Crystal	Case	Theory	Vibrational frequency of S in the fixed host (lowest of three modes) [cm⁻¹]	Vibrational frequency of S in the fixed host (middle of three modes) [cm⁻¹]	Vibrational frequency of S in the fixed host (highest of three modes) [cm⁻¹]
atomic S on the Al(111) surface	2.0 S atoms/nm², most stable site	rev-vdW-DF2	195	201	283